Calculated properties

In$_2$Ti (Cmmm) / GGA-PBEsol / electronic density of states near the Fermi level (within about 0.2 eV): 0.517 states/eV per atom / modulus of rigidity (Hill average): 45.96 GPa / E$_{Hill}$: 118.1 GPa / Poisson's ratio (Voigt–Reuss–Hill average): 0.284 / isotropic aggregate V$_P$: 4.429 km s⁻¹ / aggregate shear-wave velocity V$_S$: 2.431 km s⁻¹
(110)-oriented Ni$_3$Co$_2$ surface (I4/mmm), 5.2 Å film / HSEsol (remark: doubtful: the run may have ended in a false, metastable or unconverged electronic or spin state) / electronic density of states near the Fermi level (within about 0.2 eV): 0.163 states/eV per atom / near-E$_F$ spin polarization: 37.75 % / max. atomic spin moment m$_s$: 2.263 Bohr magnetons
(110)-oriented GaCa$_2$Si surface (Amm2), 8.9 Å film / r²SCAN / electronic density of states near the Fermi level (within about 0.2 eV): 0.500 states/eV per atom
Nb3Si2 (P4/mbm), (101) surface, 9.3 Å film / GGA-PBEsol / electronic density of states near the Fermi level (within about 0.2 eV): 0.632 states/eV per atom
PdIrHf$_2$, (001)-oriented slab, about 9 Å thick (on the ordered crystal's own axes), with Co for the outermost Ir / r²SCAN / electronic density of states near the Fermi level (within about 0.2 eV): 0.716 states/eV per atom
(100)-oriented Al$_2$Ir$_2$La surface (P4/nmm), 8.5 Å film / HSE / electronic density of states near the Fermi level (within about 0.2 eV): 0.482 states/eV per atom
Ni$_5$Pt$_4$, (100)-oriented slab, about 8 Å thick ({110} on the underlying cubic axes) / GGA-PBEsol / electronic density of states near the Fermi level (within about 0.2 eV): 1.659 states/eV per atom / near-E$_F$ spin polarization: -60.63 % / max. atomic spin moment m$_s$: 0.878 Bohr magnetons
(110)-oriented CuNb$_2$Ti surface (P4mm), 9.2 Å film / HSE / electronic density of states near the Fermi level (within about 0.2 eV): 0.703 states/eV per atom
(100)-oriented IrZrBa surface (P4/nmm), 9.3 Å film / optB88-vdW / electronic density of states near the Fermi level (within about 0.2 eV): 1.149 states/eV per atom
Ni$_2$Zr$_2$Sb (P4/mbm) / HSEsol / electronic density of states near the Fermi level (within about 0.2 eV): 0.313 states/eV per atom
CdCoMnSi (P4mm) / r²SCAN+rVV10 / electronic density of states near the Fermi level (within about 0.2 eV): 0.361 states/eV per atom / ⟨v$_F$⟩: 4.557 10⁵ m/s / near-E$_F$ spin polarization: -15.53 % / max. atomic spin moment m$_s$: 3.011 Bohr magnetons
(110)-oriented In$_2$CoSc$_3$ surface (P4/mmm), 4.5 Å film / vdW-DF2 / electronic density of states near the Fermi level (within about 0.2 eV): 0.884 states/eV per atom / max. atomic spin moment m$_s$: 0.004 Bohr magnetons
(110)-oriented L21 AlMn$_2$Ti surface, 10.4 Å film / WC (remark: doubtful) / electronic density of states near the Fermi level (within about 0.2 eV): 0.972 states/eV per atom / near-E$_F$ spin polarization: -47.18 % / max. atomic spin moment m$_s$: 2.844 Bohr magnetons
Sc$_4$AsSe$_4$ (I4/m) / BEEF-vdW / electronic density of states near the Fermi level (within about 0.2 eV): 0.341 states/eV per atom
Pd$_2$MgCa$_2$ (Immm) / GGA-PBEsol / electronic density of states near the Fermi level (within about 0.2 eV): 0.423 states/eV per atom
(100)-oriented CuTlF$_3$ surface (I4/mcm), 11.9 Å film / r²SCAN / electronic density of states near the Fermi level (within about 0.2 eV): 0.256 states/eV per atom